Nb₃SrO₆ (space group P6₃22) by r²SCAN → ΔEf -2.87 eV per atom
RbLiO (space group P4/nmm) by r2SCAN+rVV10 → ΔEf -1.55 eV per atom
RhNiY₂Si₂ (space group Pmc2₁) by r²SCAN → modulus of rigidity 55 GPa, elastic modulus (E) 144 GPa
Al₂Ga₃Sc (space group P4/mmm) by r²SCAN → net magnetization 0.00 μ_B/atom
PaFe2Ga2C (space group P4/mmm), elements: metals by r²SCAN → lowest energy change on exchanging the positions of two dissimilar atoms 2.08 eV
PtAsP (space group P213) by r²SCAN → bulk modulus K 171 GPa
GaMgP₁₂ON₂₁ (space group P2₁/m) by r2SCAN+rVV10 → V/N 10.1 Å³/atom
Zn₁₁Li₁₃N₁₂(011) surface (space group P1) by PBEsol → surface formation energy 0.83 J m⁻²